Formula  Symmetry  System  Functional  Result
Zr$_3$Ti$_2$Zn  -  (110)-cut slab, about 9 Å thick, with hafnium in place of the outermost titanium  HSE06  net moment 0.3 μB per atom
CsK$_3$Au$_2$Sb$_2$  Pm, No. 6  neutral K vacancy (site 2 of 3), 32-atom host supercell  r2SCAN+D3(BJ)  net spin moment of the cell 1 μB; largest spin moment on one atom 0.085 μB
AgP$_2$F$_{12}$  P-1, No. 2  two-dimensional structure, 2-layer stack  vdW-DF-cx  cleavage energy 0.4 J/m²
Co4Pt3Pd2Ni  P4/mmm  -  PBEsol  lattice constant a 2.654 Å; lattice constant c 18.24 Å; density 14.12 g/cm³; mean distance to the nearest neighbour 2.608 Å; shortest distance between two atoms 2.592 Å
B2 PdAl  -  Ga atom occupying a Pd lattice site, Ga doping level: 12.5%  PBEsol  density of states within about 0.4 eV of the Fermi level 0.271 states/eV per atom
Zr$_3$NiCu$_2$Al$_3$  P-62m, No. 189  (10-10) face, slab thickness = 11.2 Å  PBEsol  surface energy 2.2 J/m²
MgLa2PtO6  P21/c  -  PBEsol  lowest optical phonon at the zone centre (negative if imaginary) 78.34 cm⁻¹
ordered CdS$_{0.4}$Se$_{0.6}$  Imm2, No. 44  (100) face, slab thickness = 6.3 Å  LDA  electron affinity 4.5 eV